Computed values

HSE06-D3//r2SCAN+rVV10 predicts that the HCOOH/α-Al2O3(0001) adsorption system, fluorinated surface with 15.3 bridging fluorine atoms/nm² (coverage 0.73 per nm², intact) (remark: not checked against measurements) has a binding energy to the surface (negative if bound) of -0.26 eV.

rev-vdW-DF2//r2SCAN+rVV10 predicts that HBr adsorption on the bare alpha-quartz SiO2(0001) slab capped by siloxane bridges (coverage 0.70 per nm², intact) (remark: not checked against measurements) has a binding energy to the surface (negative if bound) of -0.19 eV.

r2SCAN+rVV10 gives SiMe4 adsorbed on fluorinated monoclinic HfO2(-111), with 18.3 F per nm² (coverage 0.76 per nm², intact) (remark: not checked against measurements; the surface is metastable, as it has a lower form; a bond of the surface opens) a binding energy to the surface (negative if bound) of -0.43 eV.

r2SCAN+rVV10 gives XeF2 on a Ge(100)-(2×1) slab whose dimer atoms each carry one H (coverage 0.78 per nm², intact) (remark: not checked against measurements; at best metastable, as a reacted form is lower in r2SCAN+rVV10) a binding energy to the surface (negative if bound) of -0.28 eV.

RPBE-D3//r2SCAN+rVV10 gives N2/Si(111):H, with each top-layer Si bonded to a single H (coverage 0.87 per nm², intact) (remark: not checked against measurements) a binding energy to the surface (negative if bound) of -0.08 eV.

r2SCAN+rVV10 gives H2S adsorbed on hydroxylated anatase TiO2(001), with 4.7 terminal OH per nm² (coverage 0.78 per nm², intact) (remark: not checked against measurements; the real surface's reconstruction is left out) a binding energy to the surface (negative if bound) of -0.45 eV.

RPBE-D3//r2SCAN+rVV10 gives CO2 on (2×1) Si0.5Ge0.5(100) with the dimer dangling bonds saturated by hydrogen, one H per dimer atom (coverage 0.82 per nm², intact) (remark: not checked against measurements; one random arrangement of the alloy) a binding energy to the surface (negative if bound) of -0.16 eV.

optB88-vdW//rev-vdW-DF2 predicts that IrCp(CO)2 adsorbed on Ir(211) (remark: the same calculation in rev-vdW-DF2 missed its lab check; a pose with a barely broken bond is lower; some starts fell apart, so it may be short-lived) has a ΔE_ads (negative for stable adsorption) of -4.72 eV and a formation energy w.r.t. Ir(s) + CH4(g) + H2O(g) + H2(g) of 5.40 eV.

RPBE//rev-vdW-DF2 gives CHCCCH* on Mo(110) (remark: the same calculation in rev-vdW-DF2 missed its lab check) a ΔE_ads (negative for stable adsorption) of -4.56 eV and an E_f (vs. CH4(g), H2(g)) of 4.45 eV.

rev-vdW-DF2 predicts that H2O adsorbed on Rh(111) already carrying 11.9 O adatoms per square nanometre (1.01 nm² cell) (remark: this method missed its lab check on clean surfaces) has a ΔE_ads (negative for stable adsorption) of -0.65 eV and a ΔE_ads relative to the clean surface (positive = weaker adsorption) of -0.15 eV.

vdW-DF2 predicts that RuCpEt(CO)2 adsorbed on bare Ru(0001) (coverage 0.99 per nm², intact) (remark: the same calculation in r2SCAN+rVV10 missed its lab check; at best metastable, as a reacted form is lower in r2SCAN+rVV10) has a binding energy to the surface (negative if bound) of -1.11 eV.

ωB97M-V//r2SCAN+rVV10 predicts that GaEt3 adsorbed on β-Si3N4(0001) with 6.0 F and 6.0 NH per nm² (coverage 0.67 per nm², intact) (remark: not checked against measurements) has a binding energy to the surface (negative if bound) of -0.81 eV.

RPBE//rev-vdW-DF2 gives HMe-amd adsorbed on Al-terminated RuAl(100) (HMe-amd: N,N'-dimethylacetamidine) (remark: the same calculation in rev-vdW-DF2 missed its lab check) a ΔE_ads (negative for stable adsorption) of -0.70 eV and a formation energy (gas-phase references: CH4, NH3, H2) of 4.63 eV.